Crystal	Symmetry	Theory	Result
Ti3GaH	Pm-3m	r²SCAN	unscreened plasma energy of the conduction electrons 2.68 eV; lowest plasmon energy 4.57 eV; optical transparency window width ΔE above the plasmon 0.00 eV; −Re(ε)/Im(ε) at a wavelength of 633 nm 0.18; percentage of solar radiation absorbed by an opaque slab 40 %; visible transmittance T_vis at a film thickness of 10 nm 25 %
orthorhombic Mo2V	Cmcm, orthorhombic	r²SCAN	D(EF) 0.52 per eV per atom